Simulation summary

* Mn1 Rh9 V2 [P4/mmm, No. 123]: r2SCAN + spin-orbit coupling orbital moments (spins along c, Mn) 0.019 μB, orbital moments (spins along a, Mn) 0.020 μB
* ZrNiPt6 [C2/m]: r2SCAN + spin-orbit coupling orbital moments (spins along [−0.44 0 1], Ni) 0.031 μB, orbital moments (spins along b, Ni) 0.033 μB
* Cu1 Ni2 Pt3 [P4/mmm, No. 123]: r2SCAN + spin-orbit coupling orbital moments (spins along c, Ni) 0.051 μB, orbital moments (spins along c, Cu) -0.006 μB, orbital moments (spins along a, Ni) 0.011 μB, orbital moments (spins along a, Cu) -0.010 μB
* Fe2Pd8Sb [C2/m]: r2SCAN + spin-orbit coupling orbital moments (spins along b, Fe) 0.054 μB, orbital moments (spins along [−0.01 0 1], Fe) 0.054 μB